DFT results

DFT (PBEsol) run on CdKNaTe2 (I-4m2, #119) finished: calculated direct band gap = 0.901 eV